Computed values

La3Ni3Zn (space group Cmcm), dilute limit of In doping by r2SCAN meta-GGA (remark: it replaces Zn; with a chemical potential of -0.55 eV for the replaced atom) → heat of solution from its element -0.84 eV
Hf5Ge3 (space group P6_3/mcm), dilute limit of Ga doping by r2SCAN meta-GGA (remark: it replaces Ge; with a chemical potential of -1.13 eV for the replaced atom) → heat of solution from its element -0.69 eV
W5Si3-type Cr5Si3, dilute limit of As doping by r2SCAN meta-GGA (remark: it replaces Si; with a chemical potential of -0.35 eV for the replaced atom) → heat of solution from its element 0.13 eV
LiMg2Ga (space group Fm-3m), dilute Au solute by r2SCAN meta-GGA (remark: it replaces Ga; with a chemical potential of -0.6 eV for the replaced atom) → heat of solution from its element -2.07 eV